Computed values

When Lu-substituted wurtzite AlN (8.33% cation-site substitution) ((0001) film, +2% biaxial strain, one Al₄₄Lu₄N₄₈ SQS) is calculated with r2SCAN+rVV10 (remark: not checked against measurements), the ε11^S (static, ⊥ c) is 8.54 and the clamped static relative permittivity along the c axis is 10.52.

When (Sr, Hf)-codoped w-GaN with Sr on 4.17% and Hf on 4.17% of cation sites (σ = 0, single SQS configuration, Ga₄₄Sr₂Hf₂N₄₈) is calculated with HSE06 (remark: not checked against measurements), the ε11^S (static, ⊥ c) is 9.73 and the clamped static relative permittivity along the c axis is 11.23.

When wurtzite-phase Zn₀.₆₇Mg₀.₃₃O in which selenium occupies 8.33% of the anion positions (σ = 0, single SQS configuration, Zn₃₂Mg₁₆O₄₄Se₄) is calculated with LDA (remark: not checked against measurements), the ε11^S (static, ⊥ c) is 8.29 and the clamped static relative permittivity along the c axis is 9.57.

When wurtzite GaN with In on 33.3% of the cation sites ((0001) film at +1% biaxial strain, one quasi-random Ga32In16N48 cell) is calculated with r2SCAN+rVV10 (remark: not checked against measurements), the ε11^S (static, ⊥ c) is 11.03 and the clamped static relative permittivity along the c axis is 12.05.

When Gd-substituted wurtzite AlN (8.33% cation-site substitution) ((0001) film, -1% biaxial strain, one Al₄₄Gd₄N₄₈ SQS) is calculated with PBEsol (remark: not checked against measurements), the ε11^S (static, ⊥ c) is 8.96 and the clamped static relative permittivity along the c axis is 10.73.

We ran PBEsol on Y-substituted wurtzite Al₀.₆₇Sc₀.₃₃N (16.7% cation-site substitution) (σ = 0, single SQS configuration, Al₂₄Sc₁₆Y₈N₄₈) and found that its ε11^S (static, ⊥ c) is 11.22 and its clamped static relative permittivity along the c axis is 17.21.

We ran r2SCAN+rVV10 on B-substituted wurtzite Al₀.₆₇Sc₀.₃₃N (8.33% cation-site substitution) ((0001) film, -3% biaxial strain, one Al₂₈Sc₁₆B₄N₄₈ SQS) (remark: not checked against measurements) and found that its ε11^S (static, ⊥ c) is 10.13 and its clamped static relative permittivity along the c axis is 13.64.

We ran PBEsol on (Be, Hf)-codoped w-AlN with Be on 16.7% and Hf on 16.7% of cation sites (σ = 0, single SQS configuration, Al₃₂Be₈Hf₈N₄₈) and found that its ε11^S (static, ⊥ c) is 10.57 and its clamped static relative permittivity along the c axis is 16.04.

We ran PBEsol on wurtzite Al0.67Sc0.33N with La on 16.7% of the cation sites ((0001) film at -3% biaxial strain, one quasi-random Al24Sc16La8N48 cell) (remark: not checked against measurements) and found that its ε11^S (static, ⊥ c) is 14.71 and its clamped static relative permittivity along the c axis is 17.04.

When (Li, Ta)-codoped w-AlN with Li on 12.5% and Ta on 12.5% of cation sites (σ = 0, single SQS configuration, Al₃₆Li₆Ta₆N₄₈) is calculated with r2SCAN+rVV10 (remark: the gap is narrow, which makes responses unsure), the ε11^S (static, ⊥ c) is 10.64 and the clamped static relative permittivity along the c axis is 18.68.

We ran LDA on Y-substituted wurtzite GaN (16.7% cation-site substitution) ((0001) film, 0% biaxial strain, one Ga₄₀Y₈N₄₈ SQS) (remark: not checked against measurements) and found that its ε11^S (static, ⊥ c) is 10.85 and its clamped static relative permittivity along the c axis is 12.81.

We ran LDA on La-substituted wurtzite Al₀.₆₇Sc₀.₃₃N (8.33% cation-site substitution) ((0001) film, +3% biaxial strain, one Al₂₈Sc₁₆La₄N₄₈ SQS) (remark: not checked against measurements) and found that its ε11^S (static, ⊥ c) is 12.08 and its clamped static relative permittivity along the c axis is 18.92.

When B-substituted wurtzite Ga₀.₇₅Sc₀.₂₅N (12.5% cation-site substitution) (σ = 0, single SQS configuration, Ga₃₀Sc₁₂B₆N₄₈) is calculated with LDA (remark: not checked against measurements), the ε11^S (static, ⊥ c) is 13.32 and the clamped static relative permittivity along the c axis is 14.91.

When Sc-substituted wurtzite GaN (25% cation-site substitution) ((0001) film, +1% biaxial strain, one Ga₃₆Sc₁₂N₄₈ SQS) is calculated with LDA (remark: not checked against measurements), the ε11^S (static, ⊥ c) is 10.89 and the clamped static relative permittivity along the c axis is 13.43.

When Sr-substituted wurtzite Zn₀.₆₇Mg₀.₃₃O (4.17% cation-site substitution) (σ = 0, single SQS configuration, Zn₃₀Mg₁₆Sr₂O₄₈) is calculated with r2SCAN (remark: not checked against measurements), the ε11^S (static, ⊥ c) is 7.45 and the clamped static relative permittivity along the c axis is 8.56.

We ran r2SCAN+rVV10 on (Sr, Zr)-codoped w-AlN with Sr on 12.5% and Zr on 12.5% of cation sites (σ = 0, single SQS configuration, Al₃₆Sr₆Zr₆N₄₈) and found that its ε11^S (static, ⊥ c) is 10.34 and its clamped static relative permittivity along the c axis is 12.26.